Calculated properties

a single Cu adatom on Ru(0001), with a full layer of H in fcc hollows (unreacted with the surface) was studied in r2SCAN+rVV10 (remark: this method missed its lab check), where its −E_ads, relative to the free atom (positive for stable adsorption) equals 2.81 eV. the gas-phase reaction Rh(EtCp)(chd) → Rh(chd) + EtCp (chd: 1,3-cyclohexadiene) was studied in CCSD(T)//PBE0-D3(BJ) (remark: not checked against measurements; a structure keeps a stray imaginary mode), where its bond dissociation enthalpy at 298 K equals 474.5 kJ mol⁻¹. the gas-phase reaction SiI3N(C(CH3)(NCH(CH3)2))(CH(CH3)2) → CH3CH(CH3)NC(CH3)NC(CH3)CH3 + SiHI3 was studied in transition-state theory on ωB97M-V//PBE0-D3(BJ) with Lindemann falloff (remark: this method missed its lab check on main-group rates), where its log10(k/s⁻¹) at 300 °C and 100 Pa N₂ equals -6.3. Within detailed balance with unit sticking on optB88-vdW//rev-vdW-DF2, adsorbed MoOCl₃ on Si-terminated tetragonal MoSi₂(112) (remark: the same calculation in rev-vdW-DF2 missed its lab check on binding energies; some starts fell apart, so it may be short-lived) is found to have a lg(k_des/s⁻¹) at T = 200 °C of -12.7, a lg(k_des/s⁻¹) at T = 300 °C of -7.1 and a lg(k_des/s⁻¹) at T = 400 °C of -3.3. the reaction CHNH2* → NH2* + CH* on Mo(111) was studied in r2SCAN+rVV10//rev-vdW-DF2 (remark: not checked against measurements), where its ΔEr (each adsorbed species calculated separately) equals -1.41 eV. the reaction 31 Ni(Me-amd)2(g) + 12 SiH4(g) → Ni31Si12(s) + 62 CH3NC(CH3)NCH2(g) + 55 H2(g) (Me-amd: N,N'-dimethylacetamidinate) was studied in optB88-vdW//rev-vdW-DF2 (remark: this method missed its lab check, putting depositions too far uphill), where its electronic energy of reaction equals 36.80 eV, its Gibbs free energy change at 200 °C for gaseous reactants and products each at 1 bar equals -22.98 eV, its Gibbs free energy change at 300 °C for gaseous reactants and products each at 1 bar equals -33.26 eV and its Gibbs free energy change at 400 °C for gaseous reactants and products each at 1 bar equals -43.64 eV. Within DFT (PBEsol), the band of the bend of OH bonded to Ga (mixed with the wag of OH2 bonded to Ga; the higher in wavenumber of 2 such; 7 modes per cell) on GaN(0001) with Ga on-top site coverages θ(OH) = 0.75 and θ(H₂O) = 0.25 (1.0 nm² surface cell) (remark: not checked against measurements; the slab has an unscreened polarization field; rough, from few k-points) is found to have an in-plane infrared intensity Ix + Iy per cell of 820 km/mol. gaseous TiCl4(OH2)⁺ (doublet, cation of: aquatetrachlorotitanium) was studied in ωB97X-D3(BJ), where its most positive spin population of an individual chlorine atom from Hirshfeld analysis equals 0.52 and its Hirshfeld spin population on the aqua ligand equals 0.0. Within ωB97X-D3(BJ), gaseous AlMe2(tBu) (name: (tert-butyl)dimethylaluminium) is found to have a zero-point vibrational energy (ZPVE) of 5.230 eV. The point defect Nb_Ge in zinc-blende GeSi (ordered structure, charge state -1, 2 unpaired electrons, free-carrier scattering neglected, defect concentration 1 × 10²⁰ cm⁻³) was studied in PBEsol (partly with r2SCAN force constants) + T-matrix and Boltzmann transport (remark: the same calculation in r2SCAN missed its lab check on dopants that give free carriers; leaves out scattering by the defect's spin or reorientation; from a small supercell, whose images affect the defect strongly; the real, disordered material conducts heat much less well), where its mean inverse phonon lifetime at 0.5 THz from defect-induced force-constant changes alone equals 0.060 ns⁻¹, its mean inverse phonon lifetime at 1 THz from defect-induced force-constant changes alone equals 1.1 ns⁻¹, its mean inverse phonon lifetime at 1.5 THz from defect-induced force-constant changes alone equals 7.5 ns⁻¹, its mean inverse phonon lifetime at 2 THz from defect-induced force-constant changes alone equals 100 ns⁻¹, its mean inverse phonon lifetime at 3 THz from defect-induced force-constant changes alone equals 89 ns⁻¹ and its mean inverse phonon lifetime at 4 THz from defect-induced force-constant changes alone equals 72 ns⁻¹. W_Hf-V_Zr in HfZrO₄ [Pc] (ordered alloy, ground-state structure in each charge state) was studied in HSE06 hybrid DFT (remark: not checked against measurements), where its relaxation volume in charge state -2 with the Fermi level at the valence band maximum equals 6.9 Å³, its relaxation volume in charge state -2 with the Fermi level at the conduction band minimum equals 3.4 Å³, its formation energy shift per percent of tensile biaxial (001) strain, q = -2, at EF = EV equals -95 meV/% and its dE_f/dε (uniaxial stress ∥ [100], tensile ε > 0, q = -2, EF = E_VBM) equals -45 meV/%. CH₃CCH adsorbed on the Al/Ir termination of IrAl(110) was studied in optB88-vdW//rev-vdW-DF2 (remark: the same calculation in rev-vdW-DF2 missed its lab check), where its adsorption energy (negative values indicate binding) equals -2.55 eV and its ΔEf [CH₄(g)/H₂(g) reference] equals 2.22 eV. The point defect Sn_Zn in sphalerite ZnSe was studied in HSE06 hybrid DFT (remark: the host's gap may be too narrow), where its trap level Et − Ev (+2/+1) equals 1.22 eV, its trap depth Ec − Et (+2/+1) equals 1.20 eV, its trap level Et − Ev (+1/0) equals 1.50 eV and its donor ionization energy (+1/0) equals 0.92 eV. Within LDA on r2SCAN+rVV10 geometries, 180° domain wall on (100) in ferroelectric orthorhombic Pca2_1 HfO₂ with Y substituted for Hf at the wall (with the tetragonal pattern reversed and the polar layers in register, charge -1, defect at (0, 0, 0) of the non-polar parent's cell, one defect per 51 Å² of wall, wall moving with oxygen crossing the cation plane) (remark: not checked against measurements) is found to have a pristine-wall migration barrier for the same area of wall of 0.124 eV. An ordered monolayer of the carboxylic acid C12H22O2 (R-COOH → RCOO* + H*, R = undec-10-enyl, H* on a surface anion) on pristine Cu₂O(111) (3.23 × 10¹⁴ molecules/cm², 1 per cell) was studied in rev-vdW-DF2 (remark: this kind of calculation missed its lab check; a non-stoichiometric surface may be more stable; protons moved, so the layer isn't quite the equation's product; includes a rearrangement of the surface), where its coating thickness t (highest atom of the surface before coating to highest atom of the monolayer, H ignored) equals 10.9 Å. Within RPBE, a single Cu adatom at a B step (with a triangular microfacet), with Mg in every second site of its edge, of Cu(111) (remark: the same calculation in r2SCAN+rVV10 missed its lab check on metal adatoms; the adatom is metastable, as it's lower once it enters or rearranges the surface; the added element's arrangement is assumed) is found to have an adsorption energy at the base of the step, with respect to an isolated atom (negative means binding) of -2.812 eV. O vacancy decorated with 2 H atoms near the amorphous Al₂O₃/amorphous InGaZn₄O₇ interface (z = 1.0 Å into amorphous InGaZn₄O₇, with z = 0 at interface 1) was studied in TASK (remark: one site in one model; shallow levels aren't counted; the passivant doesn't stay bonded at the defect), where its stable charge state q at EF = EV (amorphous InGaZn₄O₇) equals 4 e and its stable charge state at the CBM of amorphous InGaZn₄O₇ equals 0.00 e. Within rev-vdW-DF2, Sb in place of one Al atom in the top plane of the Al-terminated θ-CuAl2(001) surface is found to have a height h of Sb above the top atoms of the bare surface of 0.66 Å, a Sb offset from the lattice site of 0.73 Å, a distance from the antimony atom to its nearest copper neighbor of 2.71 Å, a distance from the antimony atom to its nearest aluminum neighbor of 2.84 Å, an AIM atomic charge q_Sb of -0.36 e and a largest host-lattice atomic displacement u_max of 0.24 Å. the dissociation of AsF₂Br into AsFBr and F in the gas phase was studied in r2SCAN-D4//ωB97X-D3(BJ) (remark: not checked against measurements), where its BDE(0 K) equals 4.68 eV. Within r2SCAN meta-GGA, an In atom (neighbours O at 2.11, 2.14, 2.21, 2.25 and 2.27 Å; H at 2.00 Å; nearest metal Ga at 3.19 Å; 2.0 Å from the defect) at interstitial H (charge -1; as H on metal; nearest metals In at 2.0 Å, In at 2.1 Å, In at 2.3 Å, Zn at 2.8 Å and Ga at 3.4 Å) in amorphous 5:1:3 indium-gallium-zinc oxide (remark: such values missed their lab check, which had only other elements; a learned potential made the glass; usually not the lowest form at this charge) is found to have a ¹¹⁵In quadrupole coupling C_Q (eQV_zz/h) of 183 MHz and an asymmetry parameter η of the electric field gradient tensor of 0.44. Within DFT (PBEsol), N atoms dispersed at random in the lattice interstices of NiSi [Pnma] (12.0 defects per 100 lattice sites) (remark: a cell changed shape, which a film might not allow) is found to have an rms displacement u_rms of atoms from their lattice sites of 0.22 Å, a largest principal strain against the perfect crystal at equal volume (in any cell, uncertain by up to 2 points) of 8.9 %, a mean coordination number (CN) of an interstitial with Si atoms of 2 and a mean coordination number (CN) of an interstitial with Ni atoms of 3. tetragonal HfO₂ (P42/nmc) with Zr on 50% of cation sites in a layer-by-layer filling of adjacent cation planes normal to the polar phase's c axis (unstrained Hf₁₆Zr₁₆O₆₄ supercell) was studied in DFT (PBEsol) (remark: the same calculation in r2SCAN+rVV10 missed its lab check; functionals disagree widely), where its one third of the trace of the static dielectric tensor at fixed strain equals 63.8, its ε_min^S (static, smallest principal value) equals 18.8, its intermediate principal low-frequency dielectric constant at constant strain, ionic plus electronic equals 84.3 and its largest principal static dielectric constant at fixed strain equals 88.2. Within LDA on r2SCAN+rVV10 geometries, a freestanding (111)-oriented film of cubic HfO₂ (P4̄3m, 5 cation layers thick) (1 HF adsorbed on each surface per 44 Å² cell) (remark: not checked against measurements) is found to have a total energy of the corresponding bulk phase relative to the bulk m-phase (P21/c) of 127.7 meV per cation. The Si primary knock-on atom (PKA) in SiO₂ (alpha-quartz phase, 4 bonds to oxygen, simulation cell of 180 atoms at 0 K, initial velocity roughly 3° from straight at a bond partner, 3° from head-on to a bonded neighbour and 109° from c, O atom 1.6 Å forward along the launch line and 0.1 Å off it) was studied in r2SCAN molecular dynamics, where its peak kinetic energy of the most energetic secondary recoil for a primary recoil of 11.9 eV equals 5.7 eV, its peak kinetic energy of the most energetic secondary recoil for a primary recoil of 14.3 eV equals 7.1 eV, its peak kinetic energy of the most energetic secondary recoil for a primary recoil of 17.2 eV equals 8.9 eV, its peak kinetic energy of the most energetic secondary recoil for a primary recoil of 20.6 eV equals 11.0 eV, its peak kinetic energy of the most energetic secondary recoil for a primary recoil of 24.8 eV equals 13.7 eV and its peak kinetic energy of the most energetic secondary recoil for a primary recoil of 27.1 eV equals 15.2 eV.